First-principles data

Compound	Space group	Case	Functional	Remark	Result	lab value
NbBiO4	No. 36	-	M06	-	threshold energy for strong absorption (10 per micrometer) 5.134 eV; optical reflectance for 589 nm light 15.64 %; real part of the complex refractive index at 589 nm 2.308; optical extinction coefficient at a wavelength of 589 nm 0.000; real part of the complex refractive index at 193 nm 3.093; optical extinction coefficient at a wavelength of 193 nm 1.330	-
tetragonal perovskite TiPbO3	-	-	mBEEF	-	threshold energy for strong absorption (10 per micrometer) 3.715 eV; optical reflectance for 589 nm light 18.23 %; real part of the complex refractive index at 589 nm 2.490; optical extinction coefficient at a wavelength of 589 nm 0.000; real part of the complex refractive index at 193 nm 2.660; optical extinction coefficient at a wavelength of 193 nm 1.624	refractive index = 2.75 (tetragonal, at 589 nm)
CdZnCa2P2	No. 8	1/1 superlattice	HSE12	-	threshold energy for strong absorption (10 per micrometer) 2.603 eV; optical reflectance for 589 nm light 32.60 %; real part of the complex refractive index at 589 nm 3.659; optical extinction coefficient at a wavelength of 589 nm 0.090; real part of the complex refractive index at 193 nm 1.119; optical extinction coefficient at a wavelength of 193 nm 2.037	-
Cs2LaScCd2S6	C2/m	1 + 1 superlattice	r²SCAN	-	threshold energy for strong absorption (10 per micrometer) 3.174 eV; optical reflectance for 589 nm light 17.44 %; real part of the complex refractive index at 589 nm 2.434; optical extinction coefficient at a wavelength of 589 nm 0.000; real part of the complex refractive index at 193 nm 2.120; optical extinction coefficient at a wavelength of 193 nm 1.340	-
AuCuRb2C4	No. 123	1/1 superlattice	HSE06	-	threshold energy for strong absorption (10 per micrometer) 3.260 eV; optical reflectance for 589 nm light 11.38 %; real part of the complex refractive index at 589 nm 2.018; optical extinction coefficient at a wavelength of 589 nm 0.000; real part of the complex refractive index at 193 nm 1.336; optical extinction coefficient at a wavelength of 193 nm 0.616	-
AlIrBe4	No. 216	-	HSE06	-	threshold energy for strong absorption (10 per micrometer) 1.649 eV; optical reflectance for 589 nm light 39.84 %; real part of the complex refractive index at 589 nm 4.331; optical extinction coefficient at a wavelength of 589 nm 0.614; real part of the complex refractive index at 193 nm 2.717; optical extinction coefficient at a wavelength of 193 nm 2.154	-
LaAgO3	Ama2	-	r²SCAN	-	threshold energy for strong absorption (10 per micrometer) 1.989 eV; optical reflectance for 589 nm light 31.66 %; real part of the complex refractive index at 589 nm 3.390; optical extinction coefficient at a wavelength of 589 nm 0.755; real part of the complex refractive index at 193 nm 2.074; optical extinction coefficient at a wavelength of 193 nm 0.793	-
LiBSe2	No. 122	-	LDA	-	threshold energy for strong absorption (10 per micrometer) 3.722 eV; optical reflectance for 589 nm light 23.06 %; real part of the complex refractive index at 589 nm 2.848; optical extinction coefficient at a wavelength of 589 nm 0.000; real part of the complex refractive index at 193 nm 2.244; optical extinction coefficient at a wavelength of 193 nm 2.280	-
Y2C3N6	No. 12	-	r²SCAN	-	threshold energy for strong absorption (10 per micrometer) 4.120 eV; optical reflectance for 589 nm light 14.63 %; real part of the complex refractive index at 589 nm 2.239; optical extinction coefficient at a wavelength of 589 nm 0.000; real part of the complex refractive index at 193 nm 2.173; optical extinction coefficient at a wavelength of 193 nm 1.403	-
La2Se3	No. 11	-	HSE06	-	threshold energy for strong absorption (10 per micrometer) 2.803 eV; optical reflectance for 589 nm light 27.39 %; real part of the complex refractive index at 589 nm 3.191; optical extinction coefficient at a wavelength of 589 nm 0.123; real part of the complex refractive index at 193 nm 2.096; optical extinction coefficient at a wavelength of 193 nm 2.218	-
Al2YLaO6	No. 123	2/2 superlattice	DSH	doubtful: the result may have an error that comes from the set-up or the analysis	threshold energy for strong absorption (10 per micrometer) 7.079 eV; real part of the complex refractive index at 193 nm 2.359; optical extinction coefficient at a wavelength of 193 nm 0.004	-
YS2	No. 71	-	revTPSS	-	threshold energy for strong absorption (10 per micrometer) 3.078 eV; optical reflectance for 589 nm light 24.61 %; real part of the complex refractive index at 589 nm 2.957; optical extinction coefficient at a wavelength of 589 nm 0.176; real part of the complex refractive index at 193 nm 2.106; optical extinction coefficient at a wavelength of 193 nm 1.827	-
InScN2	No. 113	2/2 superlattice	B1WC	-	threshold energy for strong absorption (10 per micrometer) 3.572 eV; optical reflectance for 589 nm light 17.80 %; real part of the complex refractive index at 589 nm 2.459; optical extinction coefficient at a wavelength of 589 nm 0.000; real part of the complex refractive index at 193 nm 2.661; optical extinction coefficient at a wavelength of 193 nm 1.794	-
CuRbC2	No. 131	-	HSE06	-	threshold energy for strong absorption (10 per micrometer) 3.622 eV; optical reflectance for 589 nm light 8.456 %; real part of the complex refractive index at 589 nm 1.820; optical extinction coefficient at a wavelength of 589 nm 0.000; real part of the complex refractive index at 193 nm 1.360; optical extinction coefficient at a wavelength of 193 nm 0.482	-
HfZr2GeO8	No. 82	1/1 superlattice	HSE06	-	threshold energy for strong absorption (10 per micrometer) 6.266 eV; optical reflectance for 589 nm light 12.34 %; real part of the complex refractive index at 589 nm 2.083; optical extinction coefficient at a wavelength of 589 nm 0.000; real part of the complex refractive index at 193 nm 2.797; optical extinction coefficient at a wavelength of 193 nm 0.259	-
PbSe2	Pnnm	-	rSCAN	-	threshold energy for strong absorption (10 per micrometer) 0.992 eV; optical reflectance for 589 nm light 31.47 %; real part of the complex refractive index at 589 nm 3.303; optical extinction coefficient at a wavelength of 589 nm 0.874; real part of the complex refractive index at 193 nm 1.395; optical extinction coefficient at a wavelength of 193 nm 2.145	-
Nb2NaKO6	No. 99	1/1 superlattice	HSE06	doubtful: two programs disagree under PBEsol	threshold energy for strong absorption (10 per micrometer) 4.172 eV	-
InSe	No. 58	-	r²SCAN	-	threshold energy for strong absorption (10 per micrometer) 1.891 eV; optical reflectance for 589 nm light 35.69 %; real part of the complex refractive index at 589 nm 3.851; optical extinction coefficient at a wavelength of 589 nm 0.648; real part of the complex refractive index at 193 nm 1.592; optical extinction coefficient at a wavelength of 193 nm 2.065	-
Sr2MnZnO2Se2	P3m1	-	HSE06	doubtful: the result may have an error that comes from the set-up or the analysis	threshold energy for strong absorption (10 per micrometer) 4.439 eV	-
B2AsP	P-4m2	2 + 2 superlattice	r²SCAN	-	threshold energy for strong absorption (10 per micrometer) 3.594 eV; optical reflectance for 589 nm light 27.37 %; real part of the complex refractive index at 589 nm 3.195; optical extinction coefficient at a wavelength of 589 nm 0.005; real part of the complex refractive index at 193 nm 3.095; optical extinction coefficient at a wavelength of 193 nm 4.040	-
Al2SeSBrCl	Pm	2 + 2 superlattice	HSE06+D3	-	threshold energy for strong absorption (10 per micrometer) 5.419 eV; optical reflectance for 589 nm light 11.22 %; real part of the complex refractive index at 589 nm 2.007; optical extinction coefficient at a wavelength of 589 nm 0.000; real part of the complex refractive index at 193 nm 2.952; optical extinction coefficient at a wavelength of 193 nm 0.792	-
CuHg2BSe2S2	P-4	2 + 2 superlattice	PBEsol	-	threshold energy for strong absorption (10 per micrometer) 1.358 eV; optical reflectance for 589 nm light 39.02 %; real part of the complex refractive index at 589 nm 3.600; optical extinction coefficient at a wavelength of 589 nm 1.566; real part of the complex refractive index at 193 nm 1.840; optical extinction coefficient at a wavelength of 193 nm 1.835	-
Sc2C3N6	No. 12	-	PBEsol	-	threshold energy for strong absorption (10 per micrometer) 3.110 eV; optical reflectance for 589 nm light 25.56 %; real part of the complex refractive index at 589 nm 3.034; optical extinction coefficient at a wavelength of 589 nm 0.175; real part of the complex refractive index at 193 nm 1.579; optical extinction coefficient at a wavelength of 193 nm 1.154	-
ZnMg3Se2S2	No. 35	1/1 superlattice	PBEsol+D3	-	threshold energy for strong absorption (10 per micrometer) 3.621 eV; optical reflectance for 589 nm light 18.30 %; real part of the complex refractive index at 589 nm 2.495; optical extinction coefficient at a wavelength of 589 nm 0.000; real part of the complex refractive index at 193 nm 2.256; optical extinction coefficient at a wavelength of 193 nm 1.670	-
SnGeSe4	I-4	3 + 3 superlattice	DD-PBE0	-	threshold energy for strong absorption (10 per micrometer) 2.712 eV; optical reflectance for 589 nm light 23.91 %; real part of the complex refractive index at 589 nm 2.914; optical extinction coefficient at a wavelength of 589 nm 0.000; real part of the complex refractive index at 193 nm 1.857; optical extinction coefficient at a wavelength of 193 nm 1.689	-
In2LiAsS2	No. 119	-	HSE06	-	threshold energy for strong absorption (10 per micrometer) 2.817 eV; optical reflectance for 589 nm light 22.69 %; real part of the complex refractive index at 589 nm 2.802; optical extinction coefficient at a wavelength of 589 nm 0.202; real part of the complex refractive index at 193 nm 2.285; optical extinction coefficient at a wavelength of 193 nm 2.146	-
rutile TiO2	-	-	r²SCAN	-	threshold energy for strong absorption (10 per micrometer) 3.052 eV; optical extinction coefficient at a wavelength of 589 nm 0.000; real part of the complex refractive index at 193 nm 2.047	refractive index = 2.62 (rutile, smaller of the two principal indices)
InKO2	No. 194	-	HSE06	-	threshold energy for strong absorption (10 per micrometer) 4.799 eV; optical reflectance for 589 nm light 8.580 %; real part of the complex refractive index at 589 nm 1.829; optical extinction coefficient at a wavelength of 589 nm 0.000; real part of the complex refractive index at 193 nm 2.024; optical extinction coefficient at a wavelength of 193 nm 0.340	-
GaLaSe2	No. 31	-	TPSS	-	threshold energy for strong absorption (10 per micrometer) 2.052 eV; optical reflectance for 589 nm light 43.99 %; real part of the complex refractive index at 589 nm 4.858; optical extinction coefficient at a wavelength of 589 nm 0.614; real part of the complex refractive index at 193 nm 1.378; optical extinction coefficient at a wavelength of 193 nm 2.339	-
delafossite ScCuO2	No. 166	-	MS2	-	threshold energy for strong absorption (10 per micrometer) 2.451 eV; optical reflectance for 589 nm light 22.76 %; real part of the complex refractive index at 589 nm 2.825; optical extinction coefficient at a wavelength of 589 nm 0.006; real part of the complex refractive index at 193 nm 2.046; optical extinction coefficient at a wavelength of 193 nm 1.108	-
GaAlSc2N4	No. 6	3/3 superlattice	PBEsol	-	threshold energy for strong absorption (10 per micrometer) 3.708 eV; optical reflectance for 589 nm light 21.32 %; real part of the complex refractive index at 589 nm 2.716; optical extinction coefficient at a wavelength of 589 nm 0.000; real part of the complex refractive index at 193 nm 2.220; optical extinction coefficient at a wavelength of 193 nm 1.929	-
SrCdBiH	P4/nmm	-	mTASK	-	threshold energy for strong absorption (10 per micrometer) 2.455 eV; optical reflectance for 589 nm light 32.33 %; optical extinction coefficient at a wavelength of 589 nm 0.096; real part of the complex refractive index at 193 nm 0.866; optical extinction coefficient at a wavelength of 193 nm 1.886	-